rhombohedral MgCrH₆ (magnesium chromium hydride) in No. 148 was studied in DFT-PBEsol, where its net moment equals 0.26 μB per atom.
monoclinic Ga₂AlB₃N₂Sb₄ in No. 8 was studied in DFT-PBEsol, where its energy of formation equals 0.12 eV per atom.
Within DFT-PBEsol, tetragonal Hf₃ZrO₈ (hafnium zirconium oxide) in No. 115 is found to have a theoretical band gap of 4.32 eV.
tetragonal intermetallic Ca₃Pd₂Au in No. 123 was studied in DFT-PBEsol (remark: without LO-TO splitting), where its top optical phonon equals 232 cm⁻¹.
Within DFT-r2SCAN, monoclinic In₂Ga₂AlAs₃P₂ in No. 8 is found to have an energy of formation of -0.46 eV per atom.
NiWTe in P3m1 was studied in BEEF-vdW (remark: without LO-TO splitting), where its top optical phonon equals 188 cm⁻¹.
rhombohedral YGaH₆ (yttrium gallium hydride) in No. 166 was studied in rVV10, where its energy of formation equals -0.01 eV per atom.
Rb2H2SSe in Pm was studied in WC (remark: doubtful: it includes the strain energy of another functional's geometry), where its energy of formation equals -0.73 eV per atom.
rhombohedral K₄ZnBiSb (potassium zinc bismuth antimonide) in No. 160 was studied in PET-OMAD-S (machine-learned potential), where its bulk modulus equals 12 GPa.
Within DFT-HSE06, MnHfF6 in R-3 is found to have an energy of formation of -3.60 eV per atom.
tetragonal intermetallic Cu₃AuAl₄ in No. 123 (constrained to the Rh₃AuAl₄ lattice) was studied in r²SCAN+SOC, where its density of states within about 0.2 eV of the Fermi level equals 0.249 states/eV per atom.
monoclinic molybdenum(III) iodide in No. 12 was studied in LC-ωPBE, where its theoretical band gap equals 7.73 eV.
Within DFT-PBEsol, monoclinic intermetallic Mg₆Hf₂ZrIn₃ in No. 12 is found to have an energy of formation of -0.15 eV per atom.
Within PET-MAD-S 1.6 (machine-learned potential), rhombohedral LaTlS₂ (lanthanum thallium sulfide) in No. 166 is found to have a lowest optical phonon at the zone centre (negative if imaginary) of 38.54 cm⁻¹, a mean lattice thermal conductivity at 300 K of 1.180 W/(m K), a lattice thermal conductivity across the c axis at 300 K of 1.386 W/(m K), a lattice thermal conductivity along the c axis at 300 K of 0.769 W/(m K) and a mean lattice thermal conductivity at 300 K with a single isotope of each element of 1.184 W/(m K).
Within AM05, trigonal LiTlZrF₆ (lithium thallium zirconium fluoride) in No. 149 ((0001) biaxial strain, ε = +3%) is found to have a volume of 18.0 Å³ per atom.
Within PET-OMat-S (machine-learned potential), tetragonal Bi₂N (bismuth nitride) in No. 141 is found to have a lowest optical phonon at the zone centre (negative if imaginary) of -189.2 cm⁻¹.